Computed values

β-Si3N4(10-10) with 4.5 NH2 and 4.5 NH per nm², etch step (*N)3Si(NH2) + HF(g) + HF(g) → (*N)2SiF(NH2) + *NH + HF(g) (HF breaking the Si-N back bond, with a second HF as the proton's relay), 1.32 nm² cell | RPBE//r2SCAN+rVV10 (remark: r2SCAN+rVV10 missed its lab check on barriers; a higher saddle may lie on the way; a lower path may exist; the saddle covers only a later part of the step; the saddle covers only part of the step) | ΔE‡_rev (adsorbed products → TS): 1.40 eV
SiO2/Si0.75Ge0.25(001) interface with the Si0.75Ge0.25 strained to Si, Si dangling bond (backed by two Si and one Ge, a centre of the Pb family) near the interface, 0.9 Å into the Si0.75Ge0.25 from interface 1, total charge 0, reaction: Si-H → bare Si + H in a nearby bond | HISS (remark: one path at one site in one model; more than one step, with one saddle converged; the products have a lower arrangement; the same calculation in HSE06 missed its lab check) | Ea,rev: 0.67 eV
O vacancy in the vicinity of the a-SiO2/a-ZrO2 interface, 0.3 Å into the amorphous ZrO2 from interface 1, total charge 0, reaction: the O vacancy + H2 → 2 H on its cations | HSE06 (remark: one path at one site in one model; the H2 is bound to the site; not checked against measurements) | Ea,rev: 1.31 eV
Ru(0001) with 1.0 O/nm² on the terrace, etch step *RuO3 + *O → RuO4(g) (the Ru is an adatom, and takes O from the terrace), 1.01 nm² cell | rev-vdW-DF2//r2SCAN+rVV10 (remark: not checked against measurements; a higher saddle may lie on the way; a structure isn't fully relaxed; its electronic state is in doubt; the saddle may be that of another motion) | reverse activation energy from an intermediate: 0.09 eV
2×1-reconstructed clean Si(001), reaction GeH4(g) → GeH3* + H* (dissociative adsorption; GeH3 goes to the Si atom and H to the As atom) at the two atoms of one dimer (bare Si and bare As), 2.36 nm² cell | RPBE//r2SCAN+rVV10 (remark: r2SCAN+rVV10 missed its lab check on barriers; a lower path may exist; other bonds change too; the product isn't quite the equation's) | Ea,rev: 0.48 eV
oxygen vacancy near the interface between amorphous Al2O3 and ZnO(11-20), 5.3 Å into the amorphous Al2O3 from interface 1, total charge +1, reaction: H in the O vacancy → the vacancy + H on a nearby anion | HSE06 (remark: one path at one site in one model; the products have a lower arrangement; not checked against measurements) | Ea,rev: 1.26 eV | reaction energy ΔEr (EFS − EIS): 1.72 eV
O vacancy in the vicinity of the a-SiO2/a-HfO2 interface, 0.3 Å into the amorphous HfO2 from interface 1, total charge +1, reaction: H in the O vacancy → the vacancy + H on a nearby anion | r²SCAN (remark: one path at one site in one model; the products have a lower arrangement; not checked against measurements) | Ea,rev: 0.04 eV | reaction energy ΔEr (EFS − EIS): 2.13 eV
2×1-reconstructed Ge(001), otherwise H-terminated, reaction SiH3* + H* → SiH2* + H2(g) (elimination from an adsorbed fragment; the group's H leaves with the other site's H) at the two atoms of one dimer (Ge-SiH3 and Ge-H), 2.56 nm² cell | RPBE//r2SCAN+rVV10 (remark: not checked against measurements; a spin crossing wasn't calculated; the path's product lies well above the lowest) | ΔE‡_rev (adsorbed products): 0.07 eV
bare anatase TiO2(101), etch step *TiCl3 + HCl(g) → *TiCl3-Cl + H (on 1 O) (HCl splitting its H-Cl bond; once the site has reacted with 3 HCl), 1.16 nm² cell | RPBE//r2SCAN+rVV10 (remark: not checked against measurements; a higher saddle may lie on the way; a lower path may exist; other bonds change too; the product isn't quite the equation's; the saddle covers only a later part of the step; the saddle covers only part of the step; the saddle may be that of another motion) | reverse reaction barrier: 0.34 eV
O vacancy in the vicinity of the a-SiO2/a-Hf0.5Zr0.5O2 interface, 0.3 Å into the amorphous Hf0.5Zr0.5O2 from interface 1, total charge +1, reaction: H in the O vacancy → the vacancy + H on a nearby anion | r²SCAN (remark: one path at one site in one model; the end is hardly a minimum; the products have a lower arrangement; not checked against measurements) | Ea,rev: 0.03 eV | reaction energy ΔEr (EFS − EIS): 2.14 eV
AlN(0001), with three F for every four top Al atoms, etch step *AlF2 + HF(g) → *AlF2-F + H (on 1 N) (HF splitting its H-F bond), 1.00 nm² cell | r2SCAN+rVV10 (remark: not checked against measurements; other bonds change too; the polar slab has an unscreened field; the product isn't quite the equation's) | Ea,rev: 0.83 eV
bare SrO-terminated tetragonal SrTiO3(001), etch step PF3(g) → F (on 3 Sr and 1 Ti) + PF2 (on 1 O and 2 Sr) (PF3 breaking its P-F bond), 1.21 nm² cell | ωB97M-V//r2SCAN+rVV10 (remark: not checked against measurements; the path starts from an adduct; the saddle covers only a later part of the step; the saddle covers only part of the step; the saddle may be that of another motion) | reverse reaction barrier: 0.33 eV
otherwise H-covered Si(001)-2×1, reaction SiH2CH3* + H* → SiH2* + CH4(g) (elimination from an adsorbed fragment; the group's CH3 leaves with the other site's H) at the two atoms of one dimer (Ge-SiH2CH3 and Ge-H), 2.36 nm² cell | RPBE//r2SCAN+rVV10 (remark: not checked against measurements; the path's product lies well above the lowest) | ΔE‡_rev (adsorbed products): 0.93 eV
Si2N2O on Si(001), Si dangling bond (backed by three Si, a centre of the Pb family) near the interface, 0.8 Å into the Si from interface 1, total charge 0, reaction: Si• + HF → Si-F + H | LC-ωPBE (remark: one path at one site in one model; the released atom ends up bonded, not free; an end point may not be fully relaxed; not checked against measurements) | Ea,rev: 2.13 eV
a Ga dangling bond (backed by two As and one O) near the interface of Al2O3 on cation-terminated In0.5Ga0.5As(001), 0.5 Å into the In0.5Ga0.5As from interface 2, the lower cation-terminated (001) face of In0.5Ga0.5As against Al2O3, total charge 0, reaction: Ga-H + H′2 → Ga-H′ + HH′ | HSE06 (remark: one path at one site in one model; not checked against measurements) | Ea,rev: 0.76 eV
Re(0001) with 3.8 F/nm² on the terrace, etch step *ReF2 + *F → ReF3(g) (the Re is an adatom, and takes F from the terrace), 1.05 nm² cell | r2SCAN+rVV10 (remark: not checked against measurements; a structure isn't fully relaxed) | barrier for the reverse step, starting from the adsorbed products: 0.57 eV